Relaxed structures from a DFT study of these cases:
- a 2-atom In cluster on monolayer 1T-SnS2
- a single In adatom on monolayer 1T-SnS2
- a 3-atom In cluster on monolayer 1T-SnS2
- a 4-atom In cluster on monolayer 1T-SnS2
- a 5-atom In cluster on monolayer 1T-SnS2
- a 6-atom In cluster on monolayer 1T-SnS2

They can include metastable forms and reference structures, such as a clean host or a free molecule. Learned potentials proposed many of the starting structures, and made any amorphous part.

A slab (In4S32Sn16), relaxed in r2SCAN+rVV10:
52
Lattice="14.6212 0 0 7.3106 12.6623 0 0 0 21.4" pbc="T T F"
S 7.388 2.077 1.832
S 5.493 5.359 1.831
S 9.191 5.306 1.895
S 3.552 2.051 2.002
S 11.022 2.07 1.994
S 14.615 2.091 2.042
S 12.79 5.248 2.024
S 16.388 5.249 1.982
S 7.303 8.511 1.994
S 10.94 8.453 2.024
S 18.293 8.49 1.999
S 9.118 11.612 2.042
S 12.74 11.568 1.982
S 16.499 11.597 2
S 20.121 11.617 2.042
S 14.624 8.444 2.058
Sn 7.28 0.01 3.302
Sn 5.49 3.17 3.343
Sn 9.153 3.175 3.279
Sn 3.648 6.3 3.302
Sn 7.326 6.34 3.279
Sn 0.003 0.002 3.544
Sn 12.816 3.133 3.499
Sn 16.423 3.15 3.504
Sn 10.981 6.34 3.461
Sn 14.593 6.312 3.495
Sn 9.121 9.533 3.498
Sn 12.763 9.482 3.495
Sn 16.484 9.517 3.475
Sn 20.11 9.536 3.51
Sn 10.939 12.648 3.504
Sn 18.314 12.648 3.511
S 10.962 4.199 4.947
S 9.118 7.394 4.947
S 16.477 7.384 4.947
S 14.633 10.577 4.947
S 5.511 0.978 4.97
S 1.828 1.055 5.004
S 9.102 1.08 4.963
S 12.791 1.056 5.013
S 14.608 4.212 4.983
S 3.602 4.283 4.97
S 7.4 4.273 4.987
S 5.487 7.343 4.962
S 12.779 7.378 4.982
S 7.31 10.55 5.013
S 10.952 10.545 4.983
S 18.28 10.554 5.004
In 9.165 3.236 6.929
In 7.387 6.322 6.928
In 18.198 6.27 6.95
In 14.528 12.625 6.95

A slab (In4S32Sn16), relaxed in r2SCAN+rVV10:
52
Lattice="14.6212 0 0 7.3106 12.6623 0 0 0 21.4" pbc="T T F"
S 3.54 2.054 1.681
S 5.435 5.463 1.846
S 7.486 2.001 1.926
S 10.983 2.087 2.046
S 14.54 2.062 1.988
S 9.166 5.251 1.998
S 12.816 5.26 2.031
S 16.445 5.35 1.96
S 7.303 8.5 1.999
S 14.642 8.454 2.032
S 9.046 11.58 1.972
S 12.882 11.572 1.976
S 10.957 8.45 2.052
S 18.279 8.469 2.073
S 16.479 11.581 2.072
S 20.086 11.611 2.061
Sn 5.456 3.152 3.09
Sn 3.66 0.023 3.243
Sn 1.841 3.155 3.254
Sn 7.288 6.342 3.316
Sn 9.163 3.134 3.488
Sn 12.777 3.138 3.496
Sn 10.996 6.308 3.48
Sn 18.261 6.34 3.478
Sn 14.634 6.358 3.481
Sn 9.108 9.528 3.463
Sn 12.827 9.495 3.489
Sn 20.095 9.528 3.532
Sn 14.661 12.649 3.503
Sn 21.896 12.656 3.515
Sn 16.461 9.5 3.551
Sn 18.274 12.654 3.56
S 14.62 4.215 4.932
S 9.116 7.39 4.927
S 10.953 10.548 4.934
S 5.46 0.98 5
S 1.835 1.066 4.972
S 9.132 1.054 5.017
S 12.8 1.059 5.014
S 3.562 4.231 4.999
S 10.973 4.211 4.973
S 7.36 4.309 4.982
S 5.51 7.374 4.976
S 12.801 7.386 4.967
S 16.456 7.379 4.988
S 18.287 10.55 5.037
S 7.319 10.552 4.998
S 14.624 10.551 4.997
In 5.544 3.163 6.792
In 16.34 3.263 6.943
In 10.987 12.523 6.935
In 7.422 6.39 6.99

A slab (In4S32Sn16, net moment 0.3 μB), relaxed in r2SCAN+rVV10:
52
Lattice="14.6212 0 0 7.3106 12.6623 0 0 0 21.4" pbc="T T F"
S 7.315 1.996 1.56
S 3.485 2.016 1.93
S 11.134 2.017 1.934
S 5.477 5.472 1.916
S 9.143 5.469 1.918
S 7.31 8.487 2.044
S 10.957 8.451 2.043
S 18.284 8.452 2.041
S 12.703 11.548 1.956
S 16.54 11.547 1.957
S 9.109 11.588 2.047
S 20.132 11.588 2.047
S 14.62 2.095 2.059
S 12.792 5.274 2.09
S 16.45 5.273 2.089
S 14.621 8.436 2.075
Sn 9.114 3.149 3.069
Sn 5.505 3.151 3.067
Sn 7.311 0.024 3.16
Sn 12.812 3.135 3.517
Sn 16.429 3.134 3.514
Sn 3.673 6.359 3.504
Sn 7.31 6.377 3.462
Sn 10.948 6.357 3.507
Sn 5.494 9.505 3.531
Sn 9.127 9.504 3.53
Sn 12.759 9.487 3.496
Sn 16.483 9.487 3.496
Sn 7.311 12.649 3.54
Sn 10.926 12.643 3.477
Sn 18.316 12.642 3.48
Sn 14.62 6.328 3.564
S 5.524 1.02 4.936
S 9.097 1.02 4.937
S 14.622 10.584 4.932
S 1.841 1.036 5
S 12.781 1.036 5.002
S 3.609 4.248 4.993
S 11.012 4.247 4.997
S 14.621 4.195 5.004
S 7.311 4.256 4.99
S 5.5 7.391 4.984
S 9.121 7.39 4.985
S 12.776 7.406 4.999
S 16.466 7.406 4.998
S 7.311 10.553 5.018
S 10.96 10.568 4.985
S 18.284 10.566 4.987
In 5.432 3.292 6.684
In 9.184 3.288 6.685
In 14.614 12.609 6.767
In 7.303 2.241 9.008

A slab (In4S32Sn16, net moment 0.5 μB), relaxed in r2SCAN+rVV10:
52
Lattice="14.6212 0 0 7.3106 12.6623 0 0 0 21.4" pbc="T T F"
S 14.556 2.005 1.874
S 12.665 5.271 1.873
S 16.586 5.352 1.857
S 3.741 2.058 1.979
S 7.308 2.091 2.009
S 10.913 2.079 2.002
S 5.514 5.273 2.033
S 9.114 5.264 2.028
S 7.314 8.444 2.035
S 10.962 8.461 2.015
S 14.619 8.545 1.978
S 18.29 8.469 2.033
S 9.153 11.595 2.014
S 12.806 11.614 2.007
S 16.431 11.614 2.009
S 20.082 11.593 2.027
Sn 1.845 3.17 3.254
Sn 12.777 3.157 3.275
Sn 14.632 6.344 3.255
Sn 3.687 6.35 3.444
Sn 10.942 6.348 3.425
Sn 7.313 12.634 3.423
Sn 5.521 3.148 3.482
Sn 9.087 3.146 3.479
Sn 7.314 6.34 3.516
Sn 5.492 9.495 3.516
Sn 9.134 9.494 3.506
Sn 12.791 9.538 3.473
Sn 16.452 9.537 3.482
Sn 11.001 12.639 3.472
Sn 18.233 12.628 3.478
Sn 14.615 12.659 3.515
S 12.823 1.087 4.94
S 11.008 4.23 4.941
S 1.781 0.996 4.984
S 5.481 1.057 4.977
S 9.137 1.054 4.977
S 7.318 4.202 4.982
S 14.572 4.188 4.974
S 3.682 4.285 4.995
S 5.484 7.386 4.974
S 9.151 7.372 4.968
S 12.712 7.378 4.99
S 16.524 7.379 4.998
S 7.306 10.572 4.968
S 10.98 10.561 4.968
S 14.622 10.551 4.978
S 18.265 10.568 4.982
In 14.659 2.059 6.732
In 12.772 5.335 6.731
In 16.48 5.295 6.702
In 14.611 4.213 9.071

A slab (In4S32Sn16), relaxed in PBEsol:
52
Lattice="14.5828 0 0 7.2914 12.629 0 0 0 21.3437" pbc="T T F"
S 3.563 2.064 1.707
S 5.425 5.413 1.848
S 7.432 2.015 1.925
S 16.396 5.333 1.945
S 10.949 2.086 2.012
S 14.508 2.059 1.957
S 9.147 5.237 1.998
S 12.78 5.254 2.029
S 14.593 8.431 2.021
S 18.234 8.442 2.028
S 7.288 8.476 1.98
S 9.026 11.549 1.953
S 12.845 11.537 1.969
S 16.429 11.555 2.028
S 20.031 11.58 2.01
S 10.928 8.428 2.067
Sn 5.444 3.146 3.13
Sn 3.649 0.008 3.249
Sn 1.822 3.148 3.249
Sn 7.274 6.332 3.319
Sn 9.145 3.121 3.478
Sn 12.743 3.129 3.485
Sn 10.967 6.291 3.501
Sn 14.595 6.345 3.486
Sn 18.211 6.335 3.45
Sn 9.081 9.506 3.479
Sn 12.794 9.471 3.507
Sn 16.417 9.475 3.522
Sn 20.043 9.507 3.498
Sn 14.631 12.61 3.486
Sn 18.226 12.619 3.52
Sn 21.828 12.617 3.48
S 14.607 4.189 4.937
S 5.455 1.028 4.972
S 9.12 1.041 5.001
S 12.763 1.044 4.991
S 1.825 1.069 4.956
S 3.584 4.206 4.961
S 10.943 4.188 4.984
S 7.302 4.263 4.963
S 5.489 7.36 4.964
S 9.078 7.358 4.956
S 12.775 7.367 4.992
S 16.422 7.362 4.981
S 7.278 10.537 4.989
S 10.929 10.546 4.964
S 14.599 10.53 4.998
S 18.24 10.523 5.008
In 5.476 3.179 6.809
In 16.357 3.199 6.902
In 7.325 6.328 6.944
In 10.949 12.601 6.893

A slab (In4S32Sn16), relaxed in rev-vdW-DF2:
52
Lattice="14.7316 0 0 7.3658 12.7579 0 0 0 21.5616" pbc="T T F"
S 3.578 2.084 1.703
S 5.468 5.496 1.87
S 7.537 2.017 1.956
S 14.654 2.074 1.995
S 9.23 5.283 2.002
S 12.916 5.298 2.021
S 16.576 5.388 1.972
S 11.043 8.514 2.037
S 14.761 8.52 2.028
S 7.348 8.562 1.994
S 9.105 11.677 1.968
S 12.989 11.664 1.981
S 11.058 2.099 2.054
S 18.418 8.528 2.086
S 16.604 11.672 2.087
S 20.235 11.701 2.074
Sn 5.494 3.176 3.162
Sn 3.686 0.022 3.269
Sn 1.854 3.176 3.291
Sn 7.342 6.393 3.34
Sn 9.231 3.157 3.524
Sn 12.87 3.159 3.51
Sn 11.084 6.355 3.482
Sn 14.746 6.41 3.493
Sn 18.399 6.388 3.516
Sn 9.173 9.603 3.459
Sn 12.927 9.566 3.497
Sn 14.774 12.742 3.543
Sn 22.06 12.753 3.549
Sn 16.587 9.572 3.581
Sn 20.246 9.602 3.561
Sn 18.411 12.749 3.594
S 9.192 7.452 4.949
S 1.843 1.074 5.027
S 11.059 4.248 5.011
S 14.723 4.252 4.966
S 7.421 4.351 5.036
S 5.557 7.434 5.023
S 12.899 7.442 4.995
S 16.575 7.433 5.036
S 7.379 10.626 5.039
S 11.034 10.61 4.962
S 14.732 10.624 5.044
S 5.502 0.984 5.057
S 9.203 1.061 5.074
S 12.895 1.071 5.062
S 3.588 4.26 5.054
S 18.426 10.628 5.091
In 5.613 3.177 6.871
In 16.402 3.295 7.016
In 11.057 12.546 7
In 7.529 6.501 7.058

A slab (In4S32Sn16), relaxed in PBEsol:
52
Lattice="14.5828 0 0 7.2914 12.629 0 0 0 21.3437" pbc="T T F"
S 7.293 2.045 1.612
S 3.506 2.033 1.921
S 11.076 2.034 1.922
S 5.456 5.419 1.907
S 9.127 5.418 1.907
S 12.669 11.513 1.943
S 16.497 11.513 1.944
S 14.582 2.096 2.03
S 10.931 8.428 2.019
S 18.235 8.429 2.02
S 7.292 8.46 1.992
S 9.089 11.559 2.003
S 20.076 11.56 2.004
S 12.76 5.261 2.081
S 16.404 5.261 2.082
S 14.582 8.421 2.084
Sn 5.479 3.152 3.106
Sn 9.104 3.153 3.107
Sn 7.291 0.011 3.166
Sn 7.292 6.37 3.43
Sn 12.782 3.126 3.51
Sn 16.383 3.125 3.51
Sn 10.922 6.349 3.499
Sn 18.244 6.348 3.498
Sn 5.484 9.479 3.501
Sn 9.1 9.479 3.501
Sn 12.719 9.463 3.505
Sn 16.445 9.463 3.505
Sn 7.292 12.613 3.506
Sn 10.888 12.604 3.458
Sn 18.277 12.604 3.459
Sn 14.582 6.312 3.574
S 5.5 1.045 4.923
S 9.082 1.046 4.923
S 7.292 4.202 4.922
S 1.827 1.024 4.99
S 12.757 1.024 4.989
S 3.647 4.21 4.983
S 10.934 4.21 4.982
S 14.583 4.177 5.019
S 5.496 7.373 4.971
S 9.087 7.373 4.971
S 12.734 7.386 5.016
S 16.431 7.385 5.015
S 7.292 10.523 4.995
S 10.915 10.539 4.981
S 18.25 10.539 4.98
S 14.582 10.569 4.962
In 5.45 3.206 6.681
In 9.133 3.207 6.683
In 14.582 12.606 6.741
In 7.292 2.171 8.996

A slab (In4S32Sn16), relaxed in rev-vdW-DF2:
52
Lattice="14.7316 0 0 7.3658 12.7579 0 0 0 21.5616" pbc="T T F"
S 7.367 2.046 1.616
S 3.531 2.041 1.944
S 11.199 2.041 1.945
S 5.522 5.491 1.923
S 9.21 5.489 1.924
S 11.038 8.518 2.041
S 18.426 8.518 2.041
S 7.366 8.552 2.047
S 12.8 11.637 1.968
S 16.663 11.638 1.968
S 14.731 2.109 2.057
S 12.889 5.311 2.083
S 16.575 5.311 2.083
S 14.732 8.509 2.079
S 9.18 11.676 2.054
S 20.283 11.676 2.055
Sn 5.538 3.184 3.124
Sn 9.193 3.183 3.125
Sn 7.366 0.017 3.198
Sn 12.914 3.158 3.533
Sn 16.549 3.158 3.532
Sn 7.366 6.431 3.486
Sn 11.034 6.412 3.518
Sn 18.43 6.412 3.518
Sn 12.851 9.555 3.52
Sn 16.613 9.555 3.521
Sn 11.003 12.734 3.514
Sn 18.46 12.734 3.515
Sn 14.732 6.377 3.59
Sn 5.536 9.575 3.555
Sn 9.195 9.575 3.555
Sn 7.365 12.744 3.566
S 5.567 1.037 4.991
S 9.165 1.037 4.99
S 1.848 1.052 5.049
S 12.883 1.052 5.05
S 14.732 4.218 5.048
S 3.64 4.279 5.02
S 7.367 4.257 5.011
S 11.09 4.278 5.019
S 5.537 7.446 5.028
S 9.194 7.447 5.028
S 12.864 7.465 5.042
S 16.6 7.465 5.042
S 11.042 10.635 5.035
S 14.731 10.649 4.976
S 18.421 10.636 5.037
S 7.366 10.629 5.06
In 5.446 3.279 6.752
In 9.286 3.279 6.754
In 14.73 12.654 6.835
In 7.365 2.221 9.117

A slab (In5S32Sn16, net moment 0.5 μB), relaxed in r2SCAN+rVV10:
53
Lattice="14.6212 0 0 7.3106 12.6623 0 0 0 21.4" pbc="T T F"
S 14.697 8.475 1.606
S 12.675 5.19 1.912
S 16.574 5.2 1.935
S 10.848 8.345 1.858
S 18.356 8.386 1.948
S 10.952 2.115 2.042
S 5.495 5.255 2.038
S 7.274 8.419 1.997
S 9.139 11.644 2.035
S 16.45 11.712 1.972
S 12.783 11.77 1.959
S 3.656 2.111 2.058
S 7.319 2.14 2.063
S 14.623 2.12 2.062
S 9.117 5.268 2.054
S 20.106 11.59 2.088
Sn 14.62 6.348 3.112
Sn 12.824 9.472 3.082
Sn 16.43 9.491 3.183
Sn 9.133 9.475 3.336
Sn 3.669 0.045 3.531
Sn 7.305 0.047 3.509
Sn 10.951 0.039 3.517
Sn 14.625 0.04 3.533
Sn 1.867 3.17 3.511
Sn 5.492 3.164 3.545
Sn 9.13 3.172 3.545
Sn 12.761 3.16 3.496
Sn 3.682 6.295 3.482
Sn 7.288 6.302 3.508
Sn 10.967 6.301 3.466
Sn 5.476 9.448 3.481
S 16.444 7.413 4.946
S 1.845 1.079 5.011
S 5.504 1.068 5.03
S 9.125 1.065 5.016
S 12.777 1.07 5.005
S 3.673 4.237 5.009
S 7.308 4.232 5.022
S 10.965 4.221 4.995
S 14.627 4.203 4.967
S 5.485 7.374 4.989
S 9.123 7.422 4.964
S 12.806 7.358 5.021
S 7.326 10.52 4.972
S 10.901 10.532 5.014
S 14.665 10.535 4.981
S 18.261 10.53 4.963
In 14.593 6.22 6.723
In 12.754 9.479 6.699
In 16.516 9.495 6.774
In 9.007 9.488 7
In 14.569 8.37 9.009

A slab (In5S32Sn16, net moment 0.6 μB), relaxed in r2SCAN+rVV10:
53
Lattice="14.6212 0 0 7.3106 12.6623 0 0 0 21.4" pbc="T T F"
S 10.817 2.2 1.773
S 14.736 2.044 1.92
S 12.812 5.444 1.942
S 16.317 11.502 1.923
S 20.222 11.545 1.905
S 9.125 11.62 1.946
S 3.662 2.095 1.979
S 7.299 2.116 2.046
S 5.479 5.265 2
S 9.139 5.274 2.046
S 16.448 5.279 2.047
S 7.326 8.444 1.961
S 14.611 8.444 2.03
S 18.272 8.44 2.039
S 10.953 8.455 2.014
S 12.766 11.606 2.008
Sn 10.963 0.002 3.165
Sn 12.781 3.162 3.172
Sn 5.441 3.156 3.416
Sn 7.298 6.372 3.398
Sn 5.517 9.497 3.446
Sn 9.14 9.559 3.421
Sn 10.914 12.631 3.426
Sn 1.843 3.141 3.466
Sn 9.171 3.142 3.473
Sn 18.27 6.336 3.521
Sn 10.997 6.368 3.469
Sn 14.615 6.368 3.501
Sn 12.782 9.502 3.509
Sn 16.416 9.482 3.487
Sn 14.607 12.612 3.45
Sn 7.319 12.657 3.461
S 1.846 1.037 4.943
S 5.457 1.049 4.943
S 5.543 7.378 4.946
S 9.131 7.412 4.948
S 7.343 10.547 4.935
S 3.699 4.18 4.956
S 7.316 4.204 5.032
S 14.782 4.297 5.038
S 12.779 7.405 4.995
S 16.433 7.405 4.981
S 18.291 10.407 4.999
S 10.945 10.567 4.951
S 14.605 10.551 4.986
S 12.864 1.001 5.109
S 9.053 1.062 5.112
S 10.905 4.293 5.131
In 13.099 3.176 6.712
In 18.378 12.406 6.742
In 7.052 2.081 6.958
In 9.001 5.524 6.951
In 10.284 2.576 7.71

A slab (In5S32Sn16, net moment 0.6 μB), relaxed in r2SCAN+rVV10:
53
Lattice="14.6212 0 0 7.3106 12.6623 0 0 0 21.4" pbc="T T F"
S 12.822 5.319 1.606
S 10.859 1.994 1.848
S 9.013 5.248 1.849
S 14.76 2.028 1.944
S 10.966 8.585 1.944
S 3.669 2.093 2.041
S 7.249 2.073 2
S 16.553 5.227 1.977
S 14.637 8.562 1.98
S 9.142 11.613 2.05
S 12.787 11.629 2.037
S 5.477 5.255 2.053
S 18.271 8.441 2.107
S 7.304 8.466 2.061
S 16.43 11.613 2.062
S 20.121 11.592 2.073
Sn 12.783 3.169 3.091
Sn 10.962 6.328 3.117
Sn 14.592 6.319 3.152
Sn 9.116 3.152 3.3
Sn 3.656 0 3.532
Sn 1.859 3.139 3.495
Sn 5.462 3.137 3.511
Sn 3.68 6.31 3.535
Sn 7.299 6.345 3.459
Sn 9.151 9.534 3.508
Sn 12.787 9.541 3.489
Sn 16.443 9.534 3.541
Sn 18.283 12.647 3.477
Sn 7.347 12.658 3.522
Sn 14.587 12.657 3.516
Sn 5.487 9.499 3.578
S 12.801 1.002 5.006
S 1.846 1.066 5.008
S 5.489 1.06 5.01
S 9.139 1.087 4.963
S 3.659 4.193 4.999
S 7.333 4.206 4.953
S 10.915 4.213 5.028
S 14.63 4.259 4.985
S 5.501 7.359 5.008
S 9.129 7.404 4.973
S 12.814 7.361 4.956
S 16.438 7.382 4.989
S 7.344 10.562 5.012
S 10.984 10.559 5.003
S 14.597 10.563 5.004
S 18.258 10.573 5.016
In 12.858 3.076 6.687
In 10.928 6.415 6.718
In 14.689 6.347 6.761
In 9.026 3.106 6.979
In 12.736 5.194 8.991

A slab (In5S32Sn16), relaxed in r2SCAN+rVV10:
53
Lattice="14.6212 0 0 7.3106 12.6623 0 0 0 21.4" pbc="T T F"
S 20.102 11.374 1.576
S 10.945 2.287 1.857
S 14.643 2.302 1.857
S 16.34 11.515 1.918
S 3.671 2.084 2.032
S 7.311 2.118 1.988
S 5.486 5.288 2.018
S 9.172 5.294 2.039
S 7.38 8.385 1.987
S 18.227 8.374 1.99
S 9.248 11.511 1.962
S 12.765 11.577 2.039
S 16.42 5.292 2.051
S 12.795 5.361 2.065
S 10.982 8.433 2.067
S 14.6 8.456 2.091
Sn 14.544 0.004 3.139
Sn 18.37 12.642 3.098
Sn 5.493 9.505 3.245
Sn 12.793 3.18 3.381
Sn 14.624 12.648 3.366
Sn 1.823 3.151 3.456
Sn 5.486 3.195 3.472
Sn 9.143 3.167 3.452
Sn 7.347 6.311 3.48
Sn 18.245 6.307 3.49
Sn 10.976 6.359 3.548
Sn 14.614 6.365 3.549
Sn 9.151 9.48 3.513
Sn 16.465 9.485 3.509
Sn 10.931 12.627 3.486
Sn 12.769 9.491 3.555
S 5.501 1.034 4.929
S 5.491 7.386 4.898
S 1.931 1.11 4.992
S 9.022 1.062 4.997
S 3.65 4.22 4.955
S 7.317 4.22 4.956
S 10.942 4.244 4.999
S 14.626 4.244 4.992
S 9.139 7.39 4.997
S 12.795 7.402 5.048
S 16.446 7.395 5.003
S 7.249 10.427 4.988
S 18.36 10.428 5.013
S 10.95 10.56 5.017
S 14.619 10.601 5.008
S 12.778 1.268 5.3
In 0.132 0.01 6.837
In 18.192 12.644 6.822
In 7.231 0.06 7.018
In 5.499 9.303 6.975
In 12.783 3.501 7.081

A slab (In5S32Sn16, net moment 0.5 μB), relaxed in r2SCAN+rVV10:
53
Lattice="14.6212 0 0 7.3106 12.6623 0 0 0 21.4" pbc="T T F"
S 12.946 5.354 1.47
S 10.819 1.976 1.824
S 8.939 5.214 1.825
S 14.776 2.011 1.944
S 10.957 8.63 1.946
S 7.235 2.069 2.034
S 16.576 5.237 1.968
S 14.65 8.569 1.968
S 3.677 2.087 2.057
S 5.483 5.252 2.065
S 18.279 8.444 2.091
S 7.315 8.467 2.077
S 9.149 11.613 2.081
S 12.782 11.637 2.059
S 16.43 11.617 2.061
S 20.128 11.595 2.074
Sn 12.771 3.219 3.021
Sn 11 6.282 3.016
Sn 14.599 6.316 3.112
Sn 9.12 3.156 3.323
Sn 0.027 0.004 3.532
Sn 10.976 0.005 3.472
Sn 1.854 3.144 3.488
Sn 5.459 3.141 3.535
Sn 3.694 6.314 3.523
Sn 7.319 6.337 3.477
Sn 9.156 9.517 3.538
Sn 12.788 9.53 3.491
Sn 16.452 9.537 3.525
Sn 14.589 12.655 3.531
Sn 5.49 9.5 3.577
Sn 10.961 12.66 3.559
S 16.442 7.381 4.941
S 12.795 0.971 5.013
S 1.827 1.075 5.019
S 5.483 1.053 5.032
S 9.124 1.058 4.97
S 3.647 4.208 5.001
S 7.308 4.208 4.973
S 14.648 4.312 4.95
S 5.492 7.357 5.006
S 9.058 7.432 5.021
S 12.891 7.367 4.959
S 10.984 10.546 5.021
S 7.337 10.571 5.013
S 14.605 10.556 5
S 18.259 10.577 5.003
S 10.825 4.132 5.181
In 12.858 3.102 6.642
In 10.942 6.423 6.636
In 14.702 6.385 6.771
In 8.923 3.04 7.054
In 12.699 5.231 8.987

A slab (In5S32Sn16), relaxed in r2SCAN+rVV10:
53
Lattice="14.6212 0 0 7.3106 12.6623 0 0 0 21.4" pbc="T T F"
S 7.373 2.147 1.836
S 5.483 5.327 1.858
S 9.195 5.28 1.883
S 12.72 11.586 1.908
S 3.567 2.089 2
S 11.016 2.073 2.01
S 12.794 5.239 2.039
S 16.403 5.239 1.982
S 10.906 8.443 1.981
S 14.662 8.437 2.014
S 7.283 8.514 1.986
S 18.292 8.479 2.017
S 16.516 11.572 2.002
S 14.613 2.09 2.053
S 9.116 11.608 2.055
S 20.125 11.617 2.056
Sn 7.273 0.031 3.26
Sn 9.162 3.178 3.293
Sn 3.649 6.298 3.321
Sn 7.333 6.338 3.277
Sn 12.768 9.488 3.331
Sn 5.485 3.171 3.371
Sn 10.959 6.332 3.446
Sn 3.637 0.017 3.485
Sn 12.82 3.131 3.521
Sn 16.419 3.147 3.517
Sn 14.622 6.301 3.483
Sn 9.096 9.515 3.488
Sn 16.486 9.507 3.494
Sn 20.106 9.538 3.524
Sn 18.313 12.642 3.521
Sn 0.007 0.003 3.561
S 5.474 1.038 4.993
S 1.837 1.056 5.012
S 9.111 1.098 4.971
S 12.796 1.053 5.028
S 7.383 4.249 4.975
S 10.951 4.189 4.963
S 14.618 4.209 5.003
S 3.629 4.268 4.977
S 5.492 7.337 4.97
S 9.123 7.398 4.973
S 12.794 7.417 4.977
S 16.488 7.379 4.971
S 7.312 10.545 5.024
S 10.979 10.528 4.964
S 18.277 10.54 5.025
S 14.589 10.55 4.973
In 7.214 0.089 6.916
In 9.136 3.214 6.938
In 7.387 6.303 6.925
In 18.233 6.271 6.956
In 12.746 9.463 6.956

A slab (In5S32Sn16), relaxed in r2SCAN+rVV10:
53
Lattice="14.6212 0 0 7.3106 12.6623 0 0 0 21.4" pbc="T T F"
S 14.689 8.471 1.533
S 10.833 8.344 1.838
S 12.662 5.172 1.911
S 16.593 5.177 1.936
S 18.386 8.377 1.929
S 7.272 8.411 2.009
S 9.15 11.655 2.036
S 16.458 11.745 1.958
S 12.775 11.801 1.951
S 3.665 2.122 2.075
S 7.315 2.15 2.083
S 10.951 2.115 2.061
S 14.628 2.132 2.072
S 5.502 5.25 2.06
S 9.103 5.264 2.076
S 20.109 11.598 2.083
Sn 14.62 6.365 3.094
Sn 12.84 9.464 3.051
Sn 16.419 9.483 3.134
Sn 9.143 9.47 3.331
Sn 3.673 0.038 3.527
Sn 7.309 0.036 3.508
Sn 10.948 0.03 3.517
Sn 14.625 0.037 3.525
Sn 1.861 3.176 3.523
Sn 12.76 3.171 3.512
Sn 3.672 6.305 3.485
Sn 7.288 6.305 3.528
Sn 10.975 6.311 3.464
Sn 5.47 9.451 3.474
Sn 5.491 3.167 3.567
Sn 9.132 3.174 3.564
S 1.844 1.061 5.004
S 5.489 1.052 5.03
S 9.13 1.058 5.016
S 12.779 1.058 4.997
S 3.66 4.235 5.017
S 7.304 4.232 5.042
S 10.959 4.229 5.005
S 14.624 4.179 4.99
S 5.482 7.383 4.988
S 9.125 7.415 4.97
S 12.797 7.351 5.038
S 16.445 7.411 4.961
S 7.324 10.518 4.951
S 10.889 10.536 5.009
S 14.666 10.541 4.983
S 18.285 10.541 4.955
In 14.61 6.235 6.726
In 12.78 9.484 6.692
In 16.516 9.497 6.759
In 9.034 9.501 7
In 14.593 8.383 9.022

A slab (In5S32Sn16), relaxed in PBEsol:
53
Lattice="14.5828 0 0 7.2914 12.629 0 0 0 21.3437" pbc="T T F"
S 7.344 2.14 1.825
S 5.474 5.302 1.836
S 9.183 5.276 1.885
S 12.697 11.547 1.902
S 3.555 2.087 1.967
S 10.993 2.072 1.987
S 14.566 2.092 2.027
S 16.342 5.227 1.973
S 10.885 8.408 1.994
S 14.62 8.409 2.023
S 7.271 8.487 1.954
S 18.244 8.46 1.986
S 16.466 11.542 1.983
S 9.094 11.571 2.021
S 20.074 11.593 2.011
S 12.753 5.238 2.059
Sn 7.257 0.027 3.26
Sn 5.458 3.16 3.33
Sn 9.147 3.168 3.285
Sn 3.632 6.283 3.31
Sn 7.316 6.327 3.257
Sn 12.737 9.461 3.356
Sn 0.008 0.006 3.53
Sn 3.623 0.013 3.459
Sn 12.784 3.123 3.526
Sn 16.366 3.14 3.499
Sn 10.93 6.315 3.491
Sn 14.584 6.286 3.515
Sn 9.071 9.49 3.478
Sn 16.453 9.478 3.493
Sn 20.057 9.523 3.486
Sn 18.271 12.606 3.497
S 7.329 4.224 4.922
S 5.495 7.318 4.942
S 12.768 1.04 5.018
S 1.834 1.054 4.992
S 5.464 1.056 4.958
S 9.082 1.091 4.958
S 3.639 4.238 4.955
S 10.901 4.16 4.988
S 14.582 4.183 5.019
S 9.064 7.373 4.98
S 12.761 7.413 5.025
S 16.469 7.355 4.996
S 7.29 10.525 5.005
S 10.941 10.512 4.971
S 18.247 10.516 5.015
S 14.564 10.553 4.98
In 7.196 0.131 6.888
In 9.014 3.19 6.903
In 3.708 6.245 6.904
In 7.317 6.217 6.891
In 12.735 9.529 6.93

A slab (In5S32Sn16), relaxed in rev-vdW-DF2:
53
Lattice="14.7316 0 0 7.3658 12.7579 0 0 0 21.5616" pbc="T T F"
S 7.43 2.163 1.854
S 9.256 5.315 1.879
S 5.525 5.368 1.871
S 12.815 11.683 1.915
S 3.596 2.107 2.019
S 11.1 2.082 2.017
S 12.892 5.274 2.017
S 16.532 5.268 1.979
S 10.986 8.513 1.967
S 14.777 8.508 2.011
S 18.434 8.548 2.034
S 7.33 8.582 1.996
S 16.639 11.665 2.022
S 14.729 2.096 2.057
S 9.182 11.702 2.063
S 20.277 11.703 2.074
Sn 7.321 0.033 3.303
Sn 9.234 3.204 3.323
Sn 7.387 6.388 3.309
Sn 12.861 9.56 3.348
Sn 5.533 3.202 3.421
Sn 3.673 6.341 3.354
Sn 11.039 6.379 3.433
Sn 3.665 0.018 3.514
Sn 12.922 3.15 3.532
Sn 16.544 3.168 3.543
Sn 14.732 6.342 3.478
Sn 9.162 9.59 3.504
Sn 16.61 9.581 3.53
Sn 0.008 0.002 3.597
Sn 20.257 9.612 3.565
Sn 18.454 12.737 3.557
S 9.188 1.106 5.025
S 11.05 4.232 4.984
S 14.724 4.242 5.034
S 3.643 4.306 5.033
S 7.465 4.286 5.049
S 5.52 7.398 5.029
S 16.592 7.43 5.009
S 9.214 7.464 5.002
S 12.884 7.45 4.99
S 11.055 10.601 5
S 14.686 10.618 5.026
S 5.513 1.037 5.05
S 1.854 1.066 5.063
S 12.894 1.064 5.079
S 7.371 10.623 5.078
S 18.414 10.625 5.087
In 7.296 0.052 6.988
In 9.3 3.224 7.004
In 18.306 6.34 7.044
In 7.447 6.429 6.986
In 12.794 9.435 7.03
